Calculated properties

Formula, Case, Method, Remark, Result
rock-salt MgO supercell with 4 of its 16 Mg atoms replaced by Be, "single SQS, (001) film under 0% biaxial strain, space group P1", r²SCAN+rVV10, not checked against measurements, calculated bandgap 5.51 eV
monoclinic HfO₂, "Ta in an interstitial position, net magnetization 1 μB (q = +4), 0 μB (q = +3)", HISS, the spin is unsure; an unsure charge correction; such values missed their lab check, full width at half maximum of the emission band at 0 K for electron capture at charge +4 0.49 eV
monoclinic β-Ga₂O₃ (C2/m) with 8.33% of the Ga atoms replaced by W (3.2×10²¹ cm⁻³), "dopants: neutral and periodic, site neighbors: 6 O, lattice: undoped r2SCAN, site symmetry: m, SOC: off", TASK on r²SCAN geometries, not checked against measurements, calculated mean energy of the lowest majority-spin impurity band in the gap (above the valence band edge) 3.34 eV; calculated bottom of the lowest majority-spin impurity band in the gap (above the valence band edge) 3.18 eV; calculated top of the lowest majority-spin impurity band in the gap (above the valence band edge) 3.45 eV; filling of the lowest majority-spin dopant-induced band inside the gap 100 %; share on W of the lowest majority-spin impurity band in the gap 81 %; share on W's neighbors of the lowest majority-spin impurity band in the gap 10 %
a-InGaZnO₄ cooled at a rate of 270 × 10¹² K/s, "O atom (bonded to 2 In, 1 Ga and 1 Zn; 3.25 Å from the defect) at an O vacancy (charge 0; the missing O was bonded to 1 In, 2 Ga and 1 Zn; nearest metals In at 1.2 Å, Ga at 1.7 Å, Ga at 2.3 Å, Zn at 2.6 Å and In at 3.6 Å)", LAK on r²SCAN geometries, such values missed their lab check; a learned potential made the glass, ¹⁷O quadrupolar coupling constant C_Q 2.02 MHz
"(2,4-dimethylpentadienyl)(ethylcyclopentadienyl)ruthenium adsorbed on amorphous Si3N4 with 4.3 NH2 and 4.3 NH per nm²", 0.86 intact molecules per nm², HSE06-D3//r²SCAN+rVV10, "not checked against measurements; one small patch, and a learned potential made the glass; the surface is metastable, as it has a lower form", adsorption energy E_ads (negative = exothermic) -1.09 eV
gas-phase dissociation Hf(EtCp)(NMe2)2⁻ → Hf(NMe2)2 + EtCp⁻, -, ωB97M-V//ωB97X-D3(BJ), not checked against measurements; more diffuse functions might bind the anion more, dissociation energy at 0 K 2.54 eV
gaseous HfCp(NH2)3, name: triamido(cyclopentadienyl)hafnium, B2GP-PLYP-D3(BJ)//ωB97X-D3(BJ), not checked against measurements, VIE 8.58 eV; adiabatic ionization potential 7.85 eV
gas-phase reaction SeHMe → SeH + Me, -, CCSD(T)//PBE0-D3(BJ), -, "bond dissociation enthalpy, ΔH_298 262.4 kJ mol⁻¹"